1. eta-AuSn4 (space group Ccce), +4.5% shear strain between [100] and [010]: GGA-PBEsol electronic density of states near the Fermi level (within about 0.2 eV) 0.432 states/eV per atom, shearing stress (τ) 0.217 GPa
2. titanium aluminum oxide (TiAlO3) (space group R-3, rhombohedral), +1.5% biaxial strain in the (0001) plane, other dimensions held: HSE06 hybrid DFT magnetic moment 0.20 Bohr magnetons per atom